First-principles data

1. gas-phase dissociative ionization e⁻ + GaMe2(OH) → GaMe2 + OH⁺ + 2 e⁻: B2GP-PLYP-D3(BJ)//ωB97X-D3(BJ) (remark: not checked against measurements) minimum energy thermochemically required for the reaction at 0 K 17.62 eV